Calculated properties

According to PET-OMat-S+D3(BJ) (machine-learned potential), Hg$_{3}$Te$_{2}$Se (Pm) has a volume of 33.2 Å³/atom.
At the HSE06 level, Mg$_{2}$CeSi$_{2}$ (P4/mmm) shows a density of states within about 0.4 eV of the Fermi level of 0.274 states/eV per atom, a spin polarisation near the Fermi level of 0.96 % and a largest spin moment on one atom of 0.975 μB.
According to PET-OMat-S (machine-learned potential), V$_{3}$C$_{2}$ (Cmcm) has an elastic Debye temperature of 757.9 K.
At the WC level, Sn$_{2}$GeSi(010) (P2$_{1}$/m) (6.4 Å film, hydrogen-capped) shows an electron affinity of 3.32 eV.
At the r2SCAN+D3(BJ) level, the Si$_{\mathrm{Al}}$ defect in V$_{7}$Al (R$\bar{3}$m) (1 in 4) shows a density of states within about 0.4 eV of the Fermi level of 1.242 states/eV per atom.
At the GW (G0W0 from PBEsol) level, a two-dimensional crystal of Bi$_{2}$STeI$_{2}$ (Pm) (1 layer) shows a calculated smallest direct gap of 2.894 eV.
At the SOGGA level, Nb6MnAl (Pm-3) shows a density of states within about 0.4 eV of the Fermi level of 0.759 states/eV per atom.
At the PBEsol level, Sr$_{3}$Pd$_{2}$Sn$_{3}$ (C2/m) shows a bulk modulus of 44 GPa.